Task: estimate the HSE06@PBE result for BiNaSSe in R3m, No. 160.
Answer: theoretical lowest direct band-gap energy E_dir 2.078 eV

Q: What does AM05 give for C15 CaAl2 in Fd-3m?
A: The near-Fermi-level density of states (DOS, window half-width ≈ 0.4 eV) is 0.504 states/eV per atom.

Q: What does PET-MAD-S 1.6 (machine-learned potential) give for the (11-20) surface of AlIn2P2As in P3m1, No. 156 (film thickness 4.2 Å)?
A: The γ_surf is 0.56 J/m^2.

Task: estimate the PBE+D3(BJ) result for a nanosheet of Ta2PdS4Se2 in C2/m, No. 12 (1-layer) (remark: doubtful: the average over energy may be far from the value at the Fermi level itself, and can even change the other way).
Answer: near-Fermi-level density of states (DOS, window half-width ≈ 0.2 eV) 0.137 states/eV per atom